PBEsol gives CdZn3Be2SeS3Te2 (P1, triclinic) a highest Γ-point phonon frequency of the simulation cell of 520.5 cm^-1 and an E_mix (ref. Be2Zn3CdSe4Te2 and Be2Zn3CdS4Te2, both P1) of 9.130 meV atom⁻¹.
HSE06 gives LaNb2Ru3 (P4/mmm) (+2.4% biaxial strain in the (100) plane) an atomic volume of 18 Å³/atom.
r2SCAN+rVV10 gives WZrS3Se (P3m1, trigonal) a mass per unit volume of 5.973 g/cm^3, a mean nearest-neighbour distance of 2.509 Å, a lattice parameter along the a axis of 3.492 Å, a cell length c of 11.85 Å and an average nearest-neighbor distance at the 6-coordinate W site of 2.510 Å.
HSE06 predicts that ZnYSi (I41md, tetragonal) has a C33 of 207.1 GPa, a C44 of 63.84 GPa, a Poisson's ratio (Voigt–Reuss–Hill average) of 0.201, an aggregate compressional wave velocity VP of 5.934 km s⁻¹, a transverse wave speed cT in a polycrystalline solid of 3.632 km s⁻¹ and a Debye temperature from elastic constants of 441.3 K.